First-principles data

1. zinc blende boron nitride, defect pair of a vacant boron site and a carbon atom occupying a boron lattice site (VB–CB), charge +1, spin 3/2, about Cs symmetry, nucleus: N with 3 B at 1.53 Å, with the most spin: r²SCAN on HSE06 geometries (remark: in a test radical the isotropic part was over 25% off the all-electron value) isotropic ¹⁴N hfcc 21.3 MHz, ¹⁴N dipolar HFCC A_dip (A∥ = A_iso + 2A_dip) 11.8 MHz
2. rhombohedral lanthanum aluminate (R-3c, rhombohedral), manganese atom occupying an aluminum lattice site (MnAl), μ_tot(q = 0) = 4 μB, μ_tot(q = -1) = 5 μB: DD-r²SCAN (remark: such barriers missed their lab check, and real ones can be far lower) classical electron-capture energy barrier from the crossing of the configuration-coordinate curves, initial charge 0 0.10 eV, ΔEb for e⁻ capture (Marcus), initial charge state 0 0.12 eV, nonradiative hole capture barrier in the Marcus approximation, charge state -1 before capture 0.95 eV
3. monoclinic gallium oxide, defect pair of an iron atom occupying a gallium lattice site and a carbon atom occupying an oxygen lattice site (FeGa–CO), charge +3, spin 2, on the Ga site with 6 O at a mean 2.00 Å and the O site with 3 Ga at a mean 1.87 Å, about Cs symmetry, nucleus: Fe with 3 O at 1.97 to 2.15 Å and 1 C at 2.49 Å, part of the defect and with the most spin: PBEsol on HSE06 geometries spin density integrated over the atom's Voronoi cell 3.442 electrons
4. adsorbate-free (100) surface of Si0.5Ge0.5 with p(2×2)-ordered tilted dimers, N atom (in H6NSi2; bonded to 2 Si, and to Si of the surface) of reacted trisilylamine (split into SiH3 (on Ge) and H6NSi2 (on Si)), coverage 0.82 × 10¹⁴ cm⁻²: HSE06 ΔSCF on r²SCAN+rVV10 geometries (remark: its lab check passed, but had no case like this; one random arrangement of the alloy; other products may be lower) binding energy Eb of the nitrogen 1s level with respect to the vacuum level of the surface without adsorbates (calibrated to one measured line) 402.34 eV
5. MgZnO2 (Pmc21, orthorhombic), silicon atom occupying an oxygen lattice site (SiO), chemically ordered alloy, host site 2a with 2 Mg/2 Zn coordination, d_avg = 1.98 Å, in the growth limit that most favors the defect, μ_Si = -3.1 eV and μ_O = -3.28 eV vs. the elements: r²SCAN with HSE06 band edges (remark: the host itself is unstable; the chemical potentials are unsure; not checked against measurements) defect formation energy at the valence band maximum (q = +2) 0.53 eV
6. SiH4 adsorbed on Ru/Si-terminated CsCl-type RuSi(110) precovered with 3.1 PF3 per nm², A = 0.97 nm²: r²SCAN+rVV10//rev-vdW-DF2 (remark: the same calculation in rev-vdW-DF2 missed its lab check on clean surfaces; an adsorbed state may be short-lived; it may split as it lands) coverage-induced change in adsorption energy from the clean surface (positive if weaker) 0.39 eV
7. elementary step HCOOH* → COOH* + H* on PF3-covered Ru(0001) with 2.9 preadsorbed PF3 per nm², A = 1.02 nm²: RPBE//rev-vdW-DF2 (remark: not checked against measurements) reaction energy E_rxn, non-interacting separate adsorbates -0.40 eV
8. HfSiO4 (I41/amd), Ir on Si's site: HSE dNN(Ir–O) at q = +2 1.74 Å, Ir off-site displacement, q = +2 0.30 Å, dNN(Ir–O) at q = +1 1.80 Å, Ir off-site displacement, q = +1 0.00 Å, dNN(Ir–O) at q = 0 1.85 Å, Ir off-site displacement, q = 0 0.01 Å
9. HBr on fluorinated α-Al2O3(1-102) (8.2 terminal and 8.2 bridging F per nm²), intact molecule, surface coverage 0.82 nm^-2: rev-vdW-DF2//r²SCAN+rVV10 (remark: not checked against measurements; the surface is metastable, as it has a lower form) adsorbate binding energy Eb (more negative = stronger binding) -0.19 eV
10. hydroxylated α-cristobalite SiO2(101) (single silanols, 4.9 OH/nm²), O atom (in C4H10GaO3; bonded to C and O) of the adsorbed product of the step O-GaEt2* + O3 → O-GaEt(CH2CH2-OOOH)* (earlier: GaEt3 binds at O-H and loses Et as C2H6), coverage 0.61 × 10¹⁴ cm⁻²: PBEsol ΔSCF on r²SCAN+rVV10 geometries (remark: its lab check passed, but had no case like this; the product may have lower forms; less sure, as electrons probably drifted into a level that the hole pulls down) binding energy Eb of the oxygen 1s level with respect to the vacuum level of the surface without adsorbates (calibrated to one measured line) 538.79 eV, oxygen 1s core-electron binding energy shift (ΔCEBE) from the same level in the substrate 0.84 eV
11. amorphous In-Ga oxide (In:Ga = 1:5), O atom (bonded to 3 Ga; 1.54 Å from the defect) at interstitial H (charge -1; as a hydroxyl; nearest metals Ga at 2.5 Å, Ga at 2.5 Å, Ga at 2.6 Å, Ga at 2.6 Å and Ga at 2.9 Å): r²SCAN (remark: such values missed their lab check; a learned potential made the glass; metals trap two of the electrons, and in HSE06 such forms are almost never as stable as charge +1; includes a lasting rearrangement of the glass) C_Q(¹⁷O) 3.25 MHz, quadrupolar asymmetry 0.53
12. substitutional H on an O site in amorphous tin zinc oxide (Sn/Zn = 1/1), avg. over sites: HSE06 + transition-state theory with r²SCAN prefactors (remark: a learned potential made the glass; not checked against measurements; in r2SCAN it would probably ionise first at some sites) log10 of the rate in Hz at 100 °C for the lowest-barrier hop that takes H off a metal and into a hydroxyl, charge +1 1.7, log10 of the rate in Hz at 250 °C for the lowest-barrier hop that takes H off a metal and into a hydroxyl, charge +1 5.0, log10 of the rate in Hz at 400 °C for the lowest-barrier hop that takes H off a metal and into a hydroxyl, charge +1 6.9